Computed values

At the r2SCAN+rVV10 level, C8H6AgF6N4P in Fdd2, no. 43 shows an energy of formation of -0.76 eV/atom. According to r2SCAN meta-GGA, Co8Ni3 in C2/m, no. 12 has an energy of formation of 0.00 eV/atom. At the r2SCAN meta-GGA level, Zr2TiInC in P4/mmm, no. 123 shows an energy of formation of -0.65 eV/atom. According to r2SCAN meta-GGA, Ca2Au2Sn3 in C2/m, no. 12 has an energy of formation of -0.56 eV/atom.